Computed values

Mo3S4Se2 [Cm], +1.5% biaxial strain in the (001) plane by PET-OMat-S+D3(BJ) (machine-learned potential) => strain energy per atom 2.551 meV/atom, mean in-plane stress (negative in compression) 1.486 GPa
tetragonal Ta2Ru4CoNi [P4/mmm], -1% uniaxial strain along [001] by mBEEF (remark: doubtful) => strain energy per atom 0.874 meV/atom
orthorhombic aluminium niobate (AlNbO4) [P21212], +1% biaxial strain in the (100) plane by PBEsol => strain energy per atom 1.963 meV/atom, mean in-plane stress (negative in compression) 3.363 GPa
rhombohedral ScNiCr2O6 [R3], -3.6% uniaxial strain along [11-20] by MACE-MPA-0 (machine-learned potential) => strain energy per atom 9.443 meV/atom, uniaxial normal stress (compression negative) -7.926 GPa
hexagonal La2O3 [P-3m1], +3.6% shear strain between [11-20] and [1-100] by WC => strain energy per atom 3.069 meV/atom, shear stress 1.667 GPa
orthorhombic Ti2N2S [Cmc21], -2% uniaxial strain along [001] by r2SCAN => strain energy per atom 1.735 meV/atom, uniaxial normal stress (compression negative) -1.468 GPa
orthorhombic Nb3Mo13 [Amm2], -0.8% biaxial strain in the (001) plane by CHGNet 0.3.0 (machine-learned potential) => strain energy per atom 1.021 meV/atom, mean in-plane stress (negative in compression) -1.308 GPa
monoclinic PbTi3O7 [P21/m], +1.5% uniaxial strain along [010] by PBEsol => strain energy per atom 1.778 meV/atom, uniaxial normal stress (compression negative) 3.252 GPa
tetragonal Mg3TiRh4 [P4/mmm], +3.6% uniaxial strain along [001], other dimensions held by r2SCAN (remark: doubtful) => strain energy per atom 10.81 meV/atom
Cs4Tl4Te4SeS [P-1], -2.25% biaxial strain in the (001) plane by GAM => strain energy per atom 2.935 meV/atom, mean in-plane stress (negative in compression) -0.419 GPa
orthorhombic BeCdZnSe3 [Imm2], -3.6% uniaxial strain along [010] by mBEEF => strain energy per atom 9.263 meV/atom, uniaxial normal stress (compression negative) -3.283 GPa
Sc5Co4Pd [P4/mmm], -1% biaxial strain in the (001) plane by r2SCAN (remark: doubtful) => strain energy per atom 2.212 meV/atom
Pb4Sn3S7 [Imm2], -3% uniaxial strain along [100] by PBEsol => strain energy per atom 4.400 meV/atom, uniaxial normal stress (compression negative) -1.810 GPa
orthorhombic potassium metaaluminate, +1.6% biaxial strain in the (001) plane by LDA => strain energy per atom 2.256 meV/atom, mean in-plane stress (negative in compression) 1.666 GPa
monoclinic K2TaNbO6 [Cm], -1% uniaxial strain along [001] by PET-OMAD-S (machine-learned potential) (remark: doubtful) => strain energy per atom 1.220 meV/atom, uniaxial normal stress (compression negative) -3.289 GPa
triclinic Zn2HgTe3 [P1], +1.2% uniaxial strain along [001] by SevenNet-l3i5+D3(BJ) (machine-learned potential) => strain energy per atom 0.488 meV/atom, uniaxial normal stress (compression negative) 0.482 GPa